- L10 PdCd: DFT (r2SCAN) shear modulus G 46 GPa, elastic modulus (E) 124 GPa
- rhombohedral Mg<sub>3</sub>WO<sub>6</sub> in R-3, rhombohedral, temperature: 300, mass of: Mg, mass: 58.7: Boltzmann equation in r2SCAN+U, with Mg's mass set to 58.7 average lattice thermal conductivity at 300 K (BTE, r2SCAN+U) with the atomic mass of one element changed 3.13 W/(m·K), lattice thermal conductivity along the most conductive direction at 300 K from the Boltzmann transport equation (r2SCAN+U, atomic mass of one element changed) 3.27 W/(m·K), smallest principal value of the lattice thermal conductivity tensor at 300 K from the Boltzmann transport equation with r²SCAN+U and a modified mass for one element 2.85 W/(m·K), r²SCAN+U Boltzmann-transport phonon thermal conductivity anisotropy factor (maximum/minimum) at 300 K with one element's atomic mass altered 1.15, average κ<sub>L</sub> without isotope scattering at 300 K (r2SCAN+U BTE, one element's mass changed) 3.14 W/(m·K), average frequency-normalised phonon broadening at 300 K from Boltzmann transport in r2SCAN+U with a modified mass for one element 4.21 %
- SmCo₂Ge₂ in No. 139: DFT (PBEsol) formation energy from the elements -0.67 eV atom⁻¹
- NaV3O5(PO4)2 in Pna21: r2SCAN+U ρ 2.93 g/cm3, E<sub>hull</sub> (compound itself excluded from the hull) 3 meV/atom
- low quartz (SiO<sub>2</sub>): DFT (r2SCAN) ρ 2.63 g/cm3, E<sub>hull</sub> (compound itself excluded from the hull) -390 meV/atom, atomization energy per atom 6.47 eV atom⁻¹ [observed: density = 2.65 g/cm³ (α-quartz (low quartz)), cohesive energy = 1851 kJ/mol (quartz, 0 K)]
- tetragonal YCuIn<sub>2</sub> in I4/mmm, tetragonal: r2SCAN+rVV10 average volume per atom 21.0 Å3/atom
- 211 MAX phase Ti<sub>2</sub>AlC: DFT (r2SCAN) λ<sub>ep</sub>⟨(ħω)²⟩ in r²SCAN, including any correction for spin–orbit coupling 291 meV², ω<sub>ln</sub> 35.2 meV
- MgZn3S4 in P-43m: Boltzmann equation in the hybrid HSE06 ratio of coherences' conductivity κ<sub>C</sub> to total lattice thermal conductivity at 300 K (Boltzmann equation, HSE06) 1.26 %, highest-to-lowest directional ratio of lattice thermal conductivity κ<sub>l</sub> at 300 K obtained by solving the BTE with HSE06 1.00, lowest directional lattice thermal conductivity at 300 K from the Boltzmann transport equation with HSE06 18.59 W/(m·K), mean frequency-normalised phonon linewidth at 300 K from HSE06 Boltzmann transport 1.27 %, HSE06 lattice thermal conductivity κ<sub>lat</sub> at 300 K, averaged over x, y and z 18.6 W/(m·K)
- monoclinic BaCaCoN<sub>2</sub> in C2/m, monoclinic: DFT (r2SCAN) average volume per atom 19.1 Å3/atom
- LaGeBO<sub>5</sub> stillwellite in P3<sub>1</sub>, trigonal: Boltzmann equation in the hybrid HSE06 ratio of coherences' conductivity κ<sub>C</sub> to total lattice thermal conductivity at 300 K (Boltzmann equation, HSE06) 13.45 %, highest-to-lowest directional ratio of lattice thermal conductivity κ<sub>l</sub> at 300 K obtained by solving the BTE with HSE06 1.89, lowest directional lattice thermal conductivity at 300 K from the Boltzmann transport equation with HSE06 2.59 W/(m·K), mean frequency-normalised phonon linewidth at 300 K from HSE06 Boltzmann transport 1.98 %, HSE06 lattice thermal conductivity κ<sub>lat</sub> at 300 K, averaged over x, y and z 3.36 W/(m·K)
- Dy3BiO3 in C2/m: r2SCAN+rVV10 average volume per atom 18.5 Å3/atom
- orthorhombic LiZnPO<sub>4</sub> in Pna2<sub>1</sub>, orthorhombic: Boltzmann equation in r2SCAN fractional contribution of intermode tunnelling to κ<sub>ph</sub> at T = 300 K from the phonon Boltzmann equation in r2SCAN 3.18 %, lattice thermal conductivity anisotropy ratio κ<sub>max</sub>/κ<sub>min</sub> at 300 K (BTE, r2SCAN) 1.32, lowest directional κ<sub>L</sub> at 300 K (r2SCAN) 6.28 W/(m·K), average phonon broadening relative to mode frequency at 300 K from the BTE with the r2SCAN functional 1.82 %, BTE-calculated mean phonon thermal conductivity κ<sub>ph</sub> at 300 K using the r²SCAN functional 7.37 W/(m·K)
- tetragonal Sc<sub>3</sub>MgRh<sub>2</sub> in P4/mmm, tetragonal: DFT (r2SCAN) formation energy from the elements -0.73 eV atom⁻¹
- NaTl-type LiGa: DFT (r2SCAN) shear modulus G 41 GPa, elastic modulus (E) 98 GPa
- rhombohedral Hg<sub>4</sub>TeSe<sub>3</sub> in R3m, rhombohedral: r2SCAN+rVV10 average volume per atom 30.4 Å3/atom
- trigonal YAl<sub>2</sub>Si<sub>2</sub> in P-3m1, trigonal: time-dependent LDA energy loss at the strongest EEL peak by time-dependent density functional theory 15.6 eV
- monoclinic RbV<sub>4</sub>O<sub>10</sub> in C2/m, monoclinic: DFT (r2SCAN) (remark: the magnetic order is undecided) total magnetic moment per atom 0.00 μ_B/atom
- rhombohedral Ag<sub>3</sub>Se<sub>4</sub>Cl in R3m, rhombohedral, (0001) surface: DFT (r2SCAN) (remark: may be polar) E<sub>surf</sub> 0.18 J/m2
- triclinic Mg<sub>2</sub>VWO<sub>6</sub> in P1, triclinic: r2SCAN+U+rVV10 frequency of the lowest-lying optical mode 200 cm⁻¹
- ZrFeAl in Cmcm: DFT (r2SCAN) theoretical energy band gap 0.00 eV
- SnSi2Te6 in C2/c: hybrid DFT (HSE06) theoretical minimum vertical gap between the valence and conduction bands 1.33 eV
- tetragonal ZnGa<sub>2</sub>GeN<sub>4</sub> in I-42m, tetragonal: DFT (r2SCAN) lattice thermal conductivity along the most conductive direction at 300 K (BTE, r2SCAN) 88.61 W/(m·K)
- orthorhombic ScZrGe<sub>4</sub> in Pmmn, orthorhombic, spin-orbit: if heavy: phonons alone in r2SCAN, at 300 K phonon-limited electrical resistivity at 300 K (r2SCAN, including any spin-orbit correction) 24.83 μΩ·cm, electronic mean free path ℓ at T = 300 K from r²SCAN, with any spin–orbit coupling correction included 8.4 nm
- rhombohedral Tl<sub>2</sub>BaTe<sub>2</sub> in R-3m, rhombohedral: r2SCAN+rVV10 ρ 6.97 g/cm3, E<sub>hull</sub> (compound itself excluded from the hull) 19 meV/atom, atomization energy per atom 3.42 eV atom⁻¹